A (112̄0)-oriented surface of NbZr₃N₄ in R3̄m (6.4 Å thick film) was studied in r2SCAN meta-GGA, where its DOS near EF (about ±0.2 eV) equals 0.488 states/eV per atom.
Within GGA-PBEsol, the (010) surface of WCrO4 in Cmmm (6.7 Å film) (remark: not the ground state) is found to have a DOS near EF (about ±0.2 eV) of 0.445 states/eV per atom, a spin polarization near the Fermi level of 37.96 % and a highest spin moment of any atom of 2.644 μB.
A (010)-oriented surface of Zr₅ScN₆ in C2/m (14.5 Å thick film) was studied in HSE06 hybrid DFT (remark: doubtful), where its DOS near EF (about ±0.2 eV) equals 0.275 states/eV per atom.
A (001)-oriented surface of NbTa₂O₆ in P4₂/mnm (13.0 Å thick film) was studied in DFT-LDA, where its DOS near EF (about ±0.2 eV) equals 0.501 states/eV per atom.